* Ir (No. 225), under hydrostatic tension: PBEsol hydrostatic tensile stress at a mean linear strain of 0.8% 8.72 GPa, hydrostatic tensile stress at a mean linear strain of 2% 19.8 GPa, hydrostatic tensile stress at a mean linear strain of 4% 33.7 GPa, hydrostatic tensile stress at a mean linear strain of 6% 43.2 GPa
* the gas-phase dissociative ionization e⁻ + Ru(allyl)I(CO)3 → RuI(CO)3⁺ + allyl + 2 e⁻: ωB97M-V//ωB97X-D3(BJ) (remark: not checked against measurements) 0 K thermochemical threshold energy 10.47 eV
* BaAg5 (P6/mmm), r2SCAN structure: LAK + Boltzmann transport with a constant mean free path (remark: the same calculation in r2SCAN missed its lab check; so anisotropic that a polycrystal's value can lie far from the mean) Hall carrier density at 295 K from the absolute value of the average Hall coefficient 1.90 ×10²² cm⁻³, Hall mobility per nanometre of carrier mean free path (T = 295 K) 2.19 cm2/V·s
* 1T-ZrS2 monolayer, free-standing, with adjacent upper-face and lower-face S vacancies at minimum separation and one Zn atom, adatom binding site, substrate supercell of 46 atoms: HSE06+rVV10 on r2SCAN+rVV10 geometries absolute HOMO level on the vacuum scale, atom side -5.14 eV, bottom empty electronic level, measured from the vacuum level on the side where the atom sits -4.80 eV
* hydrogen atom transfer from adsorbed 1,3-cyclohexadiene to the Rh(211) surface to leave the adsorbed CH2CHCHCHCHCH ring, chd: 1,3-cyclohexadiene: harmonic transition-state theory on optB88-vdW//rev-vdW-DF2 (remark: the same calculation in rev-vdW-DF2 missed its lab check on barriers) log10 k_fwd (s⁻¹) at 200 °C 8.5, log10 k_fwd (s⁻¹) at 300 °C 9.2, log10 k_fwd (s⁻¹) at 400 °C 9.7, log10 k_b (s⁻¹ per site, unit coverages) at 300 °C 6.3, log10 of the reaction probability per gas-surface collision at 300 °C 0.0
* amorphous InGaZnO4 of low density (4.75 g/cm³), O atom (bonded to 2 In and 2 Zn; 2.83 Å from the defect) at an O vacancy holding one H (charge -1; as H on metal; the missing O was bonded to 1 In and 3 Zn; nearest metals Zn at 1.7 Å, In at 2.0 Å, Zn at 2.3 Å, Zn at 3.1 Å and Zn at 3.2 Å): r2SCAN (remark: such values missed their lab check; a learned potential made the glass; it may ionize in a larger cell; metals trap two of the electrons, and in HSE06 such forms are almost never as stable as charge +1) ¹⁷O quadrupole coupling constant (C_Q) 2.83 MHz, asymmetry parameter η of the electric field gradient tensor 0.57
* gaseous AlMe2(vinyl), name: dimethyl(vinyl)aluminium: B2GP-PLYP-D3(BJ)//ωB97X-D3(BJ) (remark: not checked against measurements) vertical IE 9.76 eV, adiabatic ionisation energy 8.85 eV
* clean Ru(0001), reaction C2H3O2* → CH3* + CO2 at a full inhibitor layer of acetic acid (bound by AcOH → C2H3O2* + ½ H2; 7.6 per nm²), A = 1.57 nm² per cell: rev-vdW-DF2//r2SCAN+rVV10 (remark: r2SCAN+rVV10 missed its lab check on layers' densities and losses; other bonds change too; the gaseous product is hardly bound there) reaction energy to the adsorbed products 2.92 eV
* a-In–Ga–Zn–O with cation ratio In:Ga:Zn = 1:2:1, In atom (bonded to 6 O; 2.72 Å from the defect) at interstitial H (charge +1; as a hydroxyl; nearest metals Ga at 2.4 Å, Zn at 2.7 Å, In at 2.7 Å, Ga at 2.8 Å and In at 3.0 Å): HSE06 on r2SCAN geometries (remark: such values missed their lab check, which had only other elements; a learned potential made the glass) ¹¹⁵In nuclear quadrupole coupling constant (C_Q) 246 MHz
* a shorted capacitor of tetragonal (P4mm) PbTiO3 (001) between TiN(001) electrodes, 16 cation planes thick, ending in TiO2 below and PbO above, rock-salt TiN strained to fit the film, abrupt single-domain model: TASK on r2SCAN+rVV10 geometries (remark: not checked against measurements; the electrode is strained by up to 8.1%; sensitive to the k-mesh; carriers spilled into the film in r2SCAN+rVV10, so barriers and fields reflect a pinned band edge, not the interface) difference in average electron barrier height of the two interfaces (polarization up minus down) 0.07 eV
* the reaction SiH2I2* → SiHI2* + H* on Ni-terminated δ-Ni2Si(100) (axes b < a < c): r2SCAN+rVV10//rev-vdW-DF2 (remark: the same calculation in rev-vdW-DF2 missed its lab check; it probably has a faster way to split) transition-state energy relative to the gas-phase reactant -2.76 eV
* gas-phase dissociative ionization e⁻ + Mo(acac) → Mo + acac⁺ (rearranged) + 2 e⁻, acac: acetylacetonato: B2GP-PLYP-D3(BJ)//ωB97X-D3(BJ) (remark: not checked against measurements; a ground state's spin is unsure) 0 K thermochemical threshold energy 11.61 eV
* non-crystalline Si3N4 with 4.3 surface NH2 and 4.3 surface NH per square nanometer, bis(ethylcyclopentadienyl)ruthenium adsorbed on a full inhibitor layer of butylamine (bound by BuNH2 → C4H11N*; 1.7 per nm²), less one molecule per cell,, 1.16 nm² supercell, gas pressure 10 Pa: transition-state theory on r2SCAN+rVV10 (remark: not checked against measurements; one patch of a glass that a learned potential made; the slab has a lower form; with estimated vibrations) log10 θ_eq of the intact molecule at 250 °C, neglecting reactions -5.1
* gaseous BBr3(PMe3), name: tribromo(trimethylphosphine)boron: ωB97X-D3(BJ) centre-to-ligand B–Br distance 1.995 Å, B–P interatomic distance 1.932 Å, angle Br-B-Br 113 deg, bond angle ∠(Br–B–P) 106 deg
* a-HfO2 (6.7 OH/nm²), reaction O-H* + HfCp2Me2 → O-Hf(C5H5)Me2* + CpH (HfCp2Me2 = bis(cyclopentadienyl)dimethylhafnium) at a full inhibitor layer of trimethoxy(propyl)silane (bound by Si(nPr)(OMe)3 + H* → SiC5H13O2* + CH4O; 2.5 per nm²), 1.19 nm² supercell, gas pressure 10 Pa: transition-state theory on r2SCAN+rVV10 (remark: not checked against measurements; from a constrained structure, not a true saddle; one patch of a glass that a learned potential made; other bonds change too; with estimated vibrations) log10 of the attempt frequency for reaction from the adsorbed state in s⁻¹ at 250 °C 11.3, log10 of the rate constant from the adsorbed state in s⁻¹ at 250 °C -25.4
* a-SiO2 (4.1 OH/nm²), reaction O-H* + RuO4 → O-RuO3(OH)* at a full inhibitor layer of (dimethylamino)trimethylsilane (bound by SiMe3(NMe2) + H* → SiC3H9* + C2H7N; 2.8 per nm²), less one molecule per cell,, A = 1.45 nm² per cell: HSE06-D3(BJ)//r2SCAN+rVV10 (remark: not checked against measurements; one patch of a glass that a learned potential made; the slab has a lower form) ΔE‡ relative to the separated reactants 1.14 eV, activation barrier relative to the adsorbed state 1.67 eV, ΔE_TS = E_TS(with inhibitor) − E_TS(without inhibitor), best site on each surface 0.34 eV
* gaseous Cr(CO)6, name: hexacarbonylchromium: r2SCAN-D4//ωB97X-D3(BJ) (remark: the double hybrid and the other functionals disagree) adiabatic ionisation energy 8.61 eV
* Si(100) 2×1 with both atoms of every dimer bearing one H, etch step (*O)(*Si)(*SiH)SiH + F2(g) → (*O)(*Si)SiHF + *SiHF (F2 breaking the Si-Si dimer bond; O inserted in one of its back bonds), surface area of 1.18 nm² per cell: HSE06-D3(BJ)//r2SCAN+rVV10 (remark: not checked against measurements) reaction energy referenced to the separated reactants -8.19 eV, energy of reaction at the most stable site found, referenced to the separated reactants -8.26 eV
* amorphous oxide of In and Zn in the atomic ratio 1:3, In atom (bonded to 5 O; 3.18 Å from the defect) at an O vacancy holding two H (charge 0; as two H on metals; the missing O was bonded to 1 In and 3 Zn; nearest metals Zn at 1.9 Å, Zn at 2.1 Å, Zn at 2.2 Å, In at 2.3 Å and Zn at 3.0 Å): HSE06 on r2SCAN geometries (remark: such values missed their lab check, which had only other elements; a learned potential made the glass) ¹¹⁵In nuclear quadrupole coupling constant (C_Q) 302 MHz
* La-doped wurtzite GaN with La on 8.33% of cation sites, single-domain (0001) epitaxial film, -2% biaxial strain, alloy modeled by one Ga44La4N48 SQS: LDA (remark: not checked against measurements) C11 328 GPa, C12 160 GPa, C13 121 GPa, C33 367 GPa, C44 73 GPa
* a-In–Ga–Zn–O with cation ratio In:Ga:Zn = 1:3:6, Zn atom (bonded to 3 O and 1 H; to 4 O without the defect; 1.65 Å from the defect) at an O vacancy holding one H (charge -1; as H on metal; the missing O was bonded to 1 Ga and 2 Zn; nearest metals Ga at 1.5 Å, Zn at 1.7 Å, Zn at 1.8 Å, Zn at 2.7 Å and Ga at 3.3 Å): HSE06 on r2SCAN geometries (remark: such values missed their lab check; a learned potential made the glass; metals trap two of the electrons, and in HSE06 such forms are almost never as stable as charge +1) nuclear quadrupole coupling constant C_Q of ⁶⁷Zn 19.2 MHz
* tin atom replacing ruthenium at the Σ3 [1-10](112) symmetric tilt grain boundary in RuAl of CsCl type, area per solute atom of 0.87 nm²: PBEsol (remark: not checked against measurements) free-surface minus interface segregation energy per solute atom (Rice-Wang, negative = embrittling), with the most stable site on either fracture surface -2.87 eV
* GaAl7N8 (Cm), Hf on Ga's site, an ordered alloy: HSE06 (remark: spin-orbit coupling matters here, and is left out; less sure for a partly filled d or f shell; the host's gap may be too narrow; this method missed its lab check) (+1/0) donor level above the valence band 4.82 eV, donor ionization energy (+1/0) 0.41 eV
* antipolar orthorhombic (Pbca) HfO2 doped with 6.25 cat.% In, charge-compensated by oxygen vacancies on 1.56% of the O sites, zero stress, one Hf30In2O63 special quasirandom structure (SQS): r2SCAN+rVV10 (remark: not checked against measurements) shortest axis of the pseudocubic unit cell 5.007 Å, intermediate edge length of the pseudocubic cell 5.051 Å, longest cell edge in the pseudocubic setting 5.226 Å